Compound  Symmetry  Case  Theory  Remark  Result  expt.
tungsten(IV) oxide  R3m  -  vdW-DF-cx  -  GH 68.63 GPa; isotropic Young's modulus in the Voigt–Reuss–Hill (VRH) scheme 171.4 GPa; c11 561.2 GPa; c12 187.8 GPa; c13 14.85 GPa  -
In2TiS3  P21/m  on the lattice of In2TiSe3  r2SCAN+rVV10  doubtful: the gap is so narrow that the bands may be crossed or inverted  theoretical E_gap 0.08 eV  -
Cu6Si2O7  P2/c  -  SevenNet-0 (machine-learned potential)  -  mean atomic volume 11.8 Å^3/atom  -
Ni3FeV2  P4/mmm  -  HSE  -  enthalpy of formation -0.13 eV atom⁻¹  -
Ru4NiPt3Al8  I4/mmm  -  r²SCAN  -  DOS near EF (about ±0.4 eV) 0.191 states/eV per atom  -
Mo5W4Nb  P4/mmm  +1% uniaxial strain along [001]  r²SCAN  -  strain energy Es 2.193 meV atom⁻¹; applied uniaxial stress (σ > 0 for tension) 4.229 GPa  -
Sc3ZrPd2  P4/mmm  -  HSE  -  DOS near EF (about ±0.2 eV) 0.735 states/eV per atom  -
Ni2TaCd  P4/mmm  -  mBEEF  -  enthalpy of formation -0.12 eV atom⁻¹  -
Au2KP  I-42d  -  GGA-PBEsol  -  me* 0.11 m_e  -
In3Y4BN8  P3m1  at 5 GPa  GGA-PBEsol  -  theoretical E_gap 0.28 eV  -
hexagonal La2O3  P-3m1  -  GGA-PBEsol  -  GH 43.65 GPa; isotropic Young's modulus in the Voigt–Reuss–Hill (VRH) scheme 117.2 GPa; c11 215.9 GPa; c12 130.7 GPa; c13 86.37 GPa  -
Zn4HgMg3Se8  P3m1  -  GGA-PBEsol  -  mean atomic volume 24.6 Å^3/atom  -
CuBaSbTe3  P2_1/m  -  WC  -  theoretical minimum direct band gap 0.234 eV  -
CuHfZr  I4mm  -  PET-OMat-S (machine-learned potential)  -  enthalpy of formation -0.15 eV atom⁻¹  -
PtPd2Au  P4/mmm  +3% biaxial strain in the (001) plane  r2SCAN+SOC  doubtful  strain energy Es 10.36 meV atom⁻¹  -
Sb2SeO6  Ccce  -  MACE-MPA-0 (machine-learned potential)  -  enthalpy of formation -1.07 eV atom⁻¹  -
Ni2Te  Cmcm  -  r2SCAN+rVV10  -  DOS near EF (about ±0.2 eV) 1.060 states/eV per atom  -
Al5InP5Sb  Cm  -  r²SCAN  -  mean atomic volume 22.6 Å^3/atom  -
SnIn4Sb2Se  C2  -  HSE  doubtful: it includes the strain energy of another functional's geometry  energy difference ΔE with respect to the I-42m ordered configuration 8.534 meV atom⁻¹  -
cesium hexafluororhenate(IV)  P-3m1  +0.75% biaxial strain in the (0001) plane  r²SCAN  -  lattice constant a 6.343 Å; c 4.903 Å; volumetric mass density 5.501 g cm⁻³; average nearest-neighbor distance 2.229 Å; shortest bond length from F to its first coordination sphere 1.977 Å; largest F–ligand distance in the first coordination shell 1.977 Å  unstrained Cs2ReF6 (trigonal, P-3m1): a = 6.32, c = 4.99 Å
ordered Al0.5Ga0.5  R-3m  -0.5% biaxial strain in the (0001) plane  LDA  doubtful: the k-mesh, or the interpolation on it, may be too coarse  lowest zone-center optical phonon frequency (negative if imaginary) 88.98 cm⁻¹  -
gold trichloride  P2_1/c  at 2 GPa  GW (G₀W₀@r2SCAN)  -  theoretical E_gap 2.88 eV  -
FeCo3Pt  P21/m  at 4 GPa  r²SCAN  -  mean atomic volume 11.9 Å^3/atom  -
Pt3TaSe8  C2/m  -1.6% uniaxial strain along [001]  rMS-RPBEl  -  DOS near EF (about ±0.4 eV) 0.264 states/eV per atom  -